Simulation summary

Crystal & Case & Method & Remark & Adsorption energy (negative if bound) [eV] \\
\hline
W(NtBu)2(NMe2)2 adsorbed on α-quartz SiO2(0001) with 9.7 geminal silanols per nm² & molecular adsorbate, areal density 0.70 nm⁻² & rev-vdW-DF2//r²SCAN+rVV10 & the same calculation in r2SCAN+rVV10 missed its lab check; at best metastable, as a reacted form is lower in r2SCAN+rVV10 & -0.70 \\